We ran HSE06 on r2SCAN geometries on interstitial H (charge 0; as H on metal; nearest metals Zn at 1.7 Å, Zn at 2.8 Å, Ga at 2.9 Å, In at 3.2 Å and In at 3.3 Å) in amorphous In-Ga-Zn oxide (In:Ga:Zn = 2:1:2) (remark: not checked against measurements; a learned potential made the glass; the structure isn't a minimum in HSE06; this form is never the stable one in HSE06) and found that its standard deviation of the full EPR spectrum due to In, Ga and H hyperfine splittings is 19.5 mT, its standard deviation of the full EPR spectrum due to In, Ga and H hyperfine splittings excluding the largest-contributing nucleus is 4.7 mT and its effective fraction of the ~160-atom cell over which the spin is delocalised (participation ratio) is 0.029.
We ran r²SCAN on an O vacancy (charge +1; the missing O was bonded to 2 Ga and 1 Zn; nearest metals Zn at 1.8 Å, Ga at 1.8 Å, Ga at 2.8 Å, Ga at 3.7 Å and In at 3.9 Å) in underdense amorphous InGaZnO4 of density 5.24 g/cm³ (remark: not checked against measurements; a learned potential made the glass; this form is never the stable one in HSE06) and found that its standard deviation of the full EPR spectrum due to In, Ga and H hyperfine splittings is 86.0 mT, its standard deviation of the full EPR spectrum due to In, Ga and H hyperfine splittings excluding the largest-contributing nucleus is 18.2 mT and its effective fraction of the ~170-atom cell over which the spin is delocalised (participation ratio) is 0.032.
When an O vacancy holding one H (charge 0; as H on metal; the missing O was bonded to 2 Ga and 1 Zn; nearest metals Zn at 1.6 Å, Ga at 1.8 Å, Zn at 3.0 Å, Ga at 3.0 Å and Zn at 3.4 Å) in amorphous Ga-Zn-O with Ga:Zn = 1:2 is calculated with HSE06 on r2SCAN geometries (remark: not checked against measurements; a learned potential made the glass; this form is never the stable one in HSE06), the standard deviation of the full EPR spectrum due to In, Ga and H hyperfine splittings is 47.0 mT, the standard deviation of the full EPR spectrum due to In, Ga and H hyperfine splittings excluding the largest-contributing nucleus is 1.0 mT and the effective fraction of the ~160-atom cell over which the spin is delocalised (participation ratio) is 0.045.
When an O vacancy holding one H (charge 0; as H on metal; the missing O was bonded to 2 Ga and 1 Zn; nearest metals Ga at 1.9 Å, Ga at 2.0 Å, Ga at 2.5 Å, Zn at 2.5 Å and Zn at 3.1 Å) in amorphous Ga-Zn oxide (Ga:Zn = 1:5) is calculated with LAK on r2SCAN geometries (remark: not checked against measurements; a learned potential made the glass; this form is never the stable one in HSE06), the standard deviation of the full EPR spectrum due to In, Ga and H hyperfine splittings is 75.8 mT, the standard deviation of the full EPR spectrum due to In, Ga and H hyperfine splittings excluding the largest-contributing nucleus is 1.9 mT and the effective fraction of the ~150-atom cell over which the spin is delocalised (participation ratio) is 0.045.
We ran LAK on r2SCAN geometries on an O vacancy holding one H (charge 0; as H on metal; the missing O was bonded to 1 In and 3 Ga; nearest metals Ga at 1.7 Å, In at 2.2 Å, Ga at 2.3 Å, Ga at 2.4 Å and Ga at 3.0 Å) in amorphous In-Ga-Zn oxide (In:Ga:Zn = 1:3:2) (remark: not checked against measurements; a learned potential made the glass; this form is never the stable one in HSE06) and found that its standard deviation of the full EPR spectrum due to In, Ga and H hyperfine splittings is 164.7 mT, its standard deviation of the full EPR spectrum due to In, Ga and H hyperfine splittings excluding the largest-contributing nucleus is 64.5 mT and its effective fraction of the ~170-atom cell over which the spin is delocalised (participation ratio) is 0.048.
When an O vacancy (charge +1; the missing O was bonded to 1 In, 2 Ga and 1 Zn; nearest metals Ga at 1.8 Å, In at 1.9 Å, Ga at 2.5 Å, Zn at 2.6 Å and Ga at 3.8 Å) in amorphous In-Ga-Zn oxide (In:Ga:Zn = 1:2:1) is calculated with HSE06 on r2SCAN geometries (remark: not checked against measurements; a learned potential made the glass; this form is never the stable one in HSE06), the standard deviation of the full EPR spectrum due to In, Ga and H hyperfine splittings is 123.9 mT, the standard deviation of the full EPR spectrum due to In, Ga and H hyperfine splittings excluding the largest-contributing nucleus is 60.9 mT and the effective fraction of the ~170-atom cell over which the spin is delocalised (participation ratio) is 0.045.
We ran r²SCAN on an O vacancy (charge +1; the missing O was bonded to 4 In; nearest metals In at 1.9 Å, In at 2.0 Å, In at 2.5 Å, Zn at 2.9 Å and In at 3.0 Å) in amorphous In-Zn oxide (In:Zn = 1:2) (remark: not checked against measurements; a learned potential made the glass; it may ionize in a larger cell; this form is never the stable one in HSE06) and found that its standard deviation of the full EPR spectrum due to In, Ga and H hyperfine splittings is 275.3 mT, its standard deviation of the full EPR spectrum due to In, Ga and H hyperfine splittings excluding the largest-contributing nucleus is 72.7 mT and its effective fraction of the ~160-atom cell over which the spin is delocalised (participation ratio) is 0.067.
We ran r²SCAN on interstitial H (charge 0; as H on metal; nearest metals Zn at 1.7 Å, Zn at 1.7 Å, Zn at 2.6 Å, Zn at 2.8 Å and Zn at 3.1 Å) in amorphous oxide with a metal composition of In:Ga:Zn = 2:1:3 (remark: not checked against measurements; a learned potential made the glass; this form is never the stable one in HSE06) and found that its standard deviation of the full EPR spectrum due to In, Ga and H hyperfine splittings is 8.3 mT, its standard deviation of the full EPR spectrum due to In, Ga and H hyperfine splittings excluding the largest-contributing nucleus is 5.3 mT and its effective fraction of the ~160-atom cell over which the spin is delocalised (participation ratio) is 0.091.
We ran LAK on r2SCAN geometries on an O vacancy (charge +1; the missing O was bonded to 2 In and 2 Ga; nearest metals Ga at 1.8 Å, Ga at 1.9 Å, In at 2.6 Å, In at 2.9 Å and Ga at 3.4 Å) in amorphous In-Ga-O with In:Ga = 2:1 (remark: not checked against measurements; a learned potential made the glass; this form is never the stable one in HSE06) and found that its standard deviation of the full EPR spectrum due to In, Ga and H hyperfine splittings is 66.5 mT, its standard deviation of the full EPR spectrum due to In, Ga and H hyperfine splittings excluding the largest-contributing nucleus is 14.5 mT and its effective fraction of the ~180-atom cell over which the spin is delocalised (participation ratio) is 0.042.
We ran r²SCAN on an O vacancy (charge +1; the missing O was bonded to 3 In and 1 Ga; nearest metals Ga at 1.9 Å, In at 2.3 Å, In at 2.6 Å, In at 2.6 Å and Ga at 3.2 Å) in amorphous oxide with a metal composition of In:Ga:Zn = 1:4:1 (remark: not checked against measurements; a learned potential made the glass; this form is never the stable one in HSE06) and found that its standard deviation of the full EPR spectrum due to In, Ga and H hyperfine splittings is 101.3 mT, its standard deviation of the full EPR spectrum due to In, Ga and H hyperfine splittings excluding the largest-contributing nucleus is 63.9 mT and its effective fraction of the ~170-atom cell over which the spin is delocalised (participation ratio) is 0.063.
We ran HSE06 on r2SCAN geometries on an O vacancy (charge +1; the missing O was bonded to 3 In; nearest metals In at 2.2 Å, In at 2.2 Å, In at 2.4 Å, Zn at 3.2 Å and Zn at 3.4 Å) in amorphous In-Zn-O with In:Zn = 1:1 (remark: not checked against measurements; a learned potential made the glass; it may ionize in a larger cell; this form is never the stable one in HSE06) and found that its standard deviation of the full EPR spectrum due to In, Ga and H hyperfine splittings is 169.7 mT, its standard deviation of the full EPR spectrum due to In, Ga and H hyperfine splittings excluding the largest-contributing nucleus is 110.8 mT and its effective fraction of the ~160-atom cell over which the spin is delocalised (participation ratio) is 0.075.
When interstitial H (charge 0; with a neutral H atom or a hole on O) in amorphous oxide with a metal composition of In:Ga:Zn = 5:1:6 is calculated with r²SCAN (remark: not checked against measurements; a learned potential made the glass; such forms are almost never the stable ones; most sites ionize in HSE06), the site-averaged root-mean-square width of the overall ESR hyperfine envelope from In, Ga and H nuclei (10 sites) is 15.2 mT, the SD of the complete ESR hyperfine pattern from In, Ga and H (minimum of 10 sites) is 8.2 mT, the σ of the entire EPR pattern (In, Ga and H hfs), max of 10 sites is 23.8 mT and the 1σ spread over 10 sites in the rms width of the full EPR spectrum due to In, Ga and H hyperfine splittings is 4.6 mT.
We ran LAK on r2SCAN geometries on an O vacancy (charge +1; the missing O was bonded to 2 Ga and 1 Zn; nearest metals Ga at 1.7 Å, Ga at 2.2 Å, Ga at 3.1 Å, Zn at 3.3 Å and Zn at 3.4 Å) in amorphous oxide with a metal composition of In:Ga:Zn = 1:1:2 (remark: not checked against measurements; a learned potential made the glass; this form is never the stable one in HSE06) and found that its standard deviation of the full EPR spectrum due to In, Ga and H hyperfine splittings is 67.0 mT, its standard deviation of the full EPR spectrum due to In, Ga and H hyperfine splittings excluding the largest-contributing nucleus is 30.9 mT and its effective fraction of the ~160-atom cell over which the spin is delocalised (participation ratio) is 0.052.
We ran LAK on r2SCAN geometries on an O vacancy (charge +1; the missing O was bonded to 1 Ga and 2 Zn; nearest metals Ga at 1.6 Å, Zn at 1.8 Å, Zn at 2.3 Å, Ga at 3.1 Å and Ga at 3.5 Å) in amorphous Ga-Zn-O with Ga:Zn = 1:1 (remark: not checked against measurements; a learned potential made the glass; this form is never the stable one in HSE06) and found that its standard deviation of the full EPR spectrum due to In, Ga and H hyperfine splittings is 84.9 mT, its standard deviation of the full EPR spectrum due to In, Ga and H hyperfine splittings excluding the largest-contributing nucleus is 1.0 mT and its effective fraction of the ~160-atom cell over which the spin is delocalised (participation ratio) is 0.040.
When an O vacancy (charge +1; the missing O was bonded to 4 Ga; nearest metals Ga at 1.7 Å, Ga at 2.1 Å, Ga at 2.2 Å, Ga at 2.3 Å and Ga at 3.3 Å) in glassy Ga2O3 is calculated with HSE06 on r2SCAN geometries (remark: not checked against measurements; a learned potential made the glass; this form is never the stable one in HSE06), the standard deviation of the full EPR spectrum due to In, Ga and H hyperfine splittings is 107.3 mT, the standard deviation of the full EPR spectrum due to In, Ga and H hyperfine splittings excluding the largest-contributing nucleus is 7.3 mT and the effective fraction of the ~180-atom cell over which the spin is delocalised (participation ratio) is 0.027.
When interstitial H (charge 0; as H on metal; nearest metals Zn at 1.7 Å, In at 2.2 Å, Zn at 2.6 Å, Ga at 3.0 Å and Ga at 3.2 Å) in amorphous In-Ga-Zn oxide (In:Ga:Zn = 5:1:3) is calculated with HSE06 on r2SCAN geometries (remark: not checked against measurements; a learned potential made the glass; the structure isn't a minimum in HSE06; this form is never the stable one in HSE06), the standard deviation of the full EPR spectrum due to In, Ga and H hyperfine splittings is 22.9 mT, the standard deviation of the full EPR spectrum due to In, Ga and H hyperfine splittings excluding the largest-contributing nucleus is 15.5 mT and the effective fraction of the ~170-atom cell over which the spin is delocalised (participation ratio) is 0.033.
We ran LAK on r2SCAN geometries on an O vacancy holding one H (charge 0; as H on metal; the missing O was bonded to 2 Ga and 1 Zn; nearest metals Ga at 1.7 Å, Ga at 1.8 Å, Zn at 2.4 Å, Ga at 2.9 Å and Ga at 3.1 Å) in amorphous Ga-Zn-O with Ga:Zn = 5:1 (remark: not checked against measurements; a learned potential made the glass; this form is never the stable one in HSE06) and found that its standard deviation of the full EPR spectrum due to In, Ga and H hyperfine splittings is 50.1 mT, its standard deviation of the full EPR spectrum due to In, Ga and H hyperfine splittings excluding the largest-contributing nucleus is 20.0 mT and its effective fraction of the ~170-atom cell over which the spin is delocalised (participation ratio) is 0.045.
When an O vacancy (charge +1; the missing O was bonded to 4 In; nearest metals In at 2.2 Å, In at 2.2 Å, In at 2.3 Å, In at 2.3 Å and Ga at 3.8 Å) in amorphous oxide with a metal composition of In:Ga:Zn = 3:1:1 is calculated with r²SCAN (remark: not checked against measurements; a learned potential made the glass; it may ionize in a larger cell; this form is never the stable one in HSE06), the standard deviation of the full EPR spectrum due to In, Ga and H hyperfine splittings is 397.0 mT, the standard deviation of the full EPR spectrum due to In, Ga and H hyperfine splittings excluding the largest-contributing nucleus is 20.6 mT and the effective fraction of the ~170-atom cell over which the spin is delocalised (participation ratio) is 0.040.
When interstitial H (charge 0; as H on metal; nearest metals Zn at 1.7 Å, Zn at 2.4 Å, In at 2.8 Å, In at 3.1 Å and Zn at 3.2 Å) in amorphous In-Zn oxide (In:Zn = 2:1) is calculated with LAK on r2SCAN geometries (remark: not checked against measurements; a learned potential made the glass; the structure isn't a minimum in HSE06; this form is never the stable one in HSE06), the standard deviation of the full EPR spectrum due to In, Ga and H hyperfine splittings is 18.8 mT, the standard deviation of the full EPR spectrum due to In, Ga and H hyperfine splittings excluding the largest-contributing nucleus is 7.9 mT and the effective fraction of the ~170-atom cell over which the spin is delocalised (participation ratio) is 0.033.
We ran LAK on r2SCAN geometries on interstitial H (charge 0; as H on metal; nearest metals Zn at 1.7 Å, In at 2.0 Å, Zn at 2.7 Å, In at 2.8 Å and Zn at 3.2 Å) in amorphous In-Ga-Zn oxide (In:Ga:Zn = 1:1:4) (remark: not checked against measurements; a learned potential made the glass; the structure isn't a minimum in HSE06; this form is never the stable one in HSE06) and found that its standard deviation of the full EPR spectrum due to In, Ga and H hyperfine splittings is 22.0 mT, its standard deviation of the full EPR spectrum due to In, Ga and H hyperfine splittings excluding the largest-contributing nucleus is 9.2 mT and its effective fraction of the ~160-atom cell over which the spin is delocalised (participation ratio) is 0.101.
We ran HSE06 on r2SCAN geometries on an O vacancy (charge +1; the missing O was bonded to 2 Ga and 1 Zn; nearest metals Ga at 1.7 Å, Ga at 1.7 Å, Zn at 2.0 Å, Zn at 3.1 Å and Zn at 3.5 Å) in amorphous oxide with a metal composition of In:Ga:Zn = 1:3:6 (remark: not checked against measurements; a learned potential made the glass; this form is never the stable one in HSE06) and found that its standard deviation of the full EPR spectrum due to In, Ga and H hyperfine splittings is 108.8 mT, its standard deviation of the full EPR spectrum due to In, Ga and H hyperfine splittings excluding the largest-contributing nucleus is 14.3 mT and its effective fraction of the ~150-atom cell over which the spin is delocalised (participation ratio) is 0.028.
When an O vacancy (charge +1; the missing O was bonded to 2 Ga and 1 Zn; nearest metals Ga at 1.8 Å, Ga at 1.8 Å, Zn at 2.7 Å, Ga at 3.5 Å and Zn at 3.5 Å) in amorphous oxide with a metal composition of In:Ga:Zn = 2:3:1 is calculated with LAK on r2SCAN geometries (remark: not checked against measurements; a learned potential made the glass; this form is never the stable one in HSE06), the standard deviation of the full EPR spectrum due to In, Ga and H hyperfine splittings is 41.2 mT, the standard deviation of the full EPR spectrum due to In, Ga and H hyperfine splittings excluding the largest-contributing nucleus is 25.0 mT and the effective fraction of the ~170-atom cell over which the spin is delocalised (participation ratio) is 0.044.
When an O vacancy (charge +1; the missing O was bonded to 4 In; nearest metals In at 2.0 Å, In at 2.2 Å, In at 2.3 Å, In at 3.0 Å and Ga at 3.2 Å) in amorphous In-Ga-O with In:Ga = 3:1 is calculated with LAK on r2SCAN geometries (remark: not checked against measurements; a learned potential made the glass; it may ionize in a larger cell; this form is never the stable one in HSE06), the standard deviation of the full EPR spectrum due to In, Ga and H hyperfine splittings is 583.3 mT, the standard deviation of the full EPR spectrum due to In, Ga and H hyperfine splittings excluding the largest-contributing nucleus is 45.4 mT and the effective fraction of the ~180-atom cell over which the spin is delocalised (participation ratio) is 0.037.
We ran HSE06 on r2SCAN geometries on an O vacancy (charge +1; the missing O was bonded to 3 In; nearest metals In at 2.0 Å, In at 2.0 Å, In at 2.4 Å, Ga at 3.2 Å and In at 3.5 Å) in amorphous In-Ga-O with In:Ga = 1:1 (remark: not checked against measurements; a learned potential made the glass; this form is never the stable one in HSE06) and found that its standard deviation of the full EPR spectrum due to In, Ga and H hyperfine splittings is 260.0 mT, its standard deviation of the full EPR spectrum due to In, Ga and H hyperfine splittings excluding the largest-contributing nucleus is 153.8 mT and its effective fraction of the ~180-atom cell over which the spin is delocalised (participation ratio) is 0.056.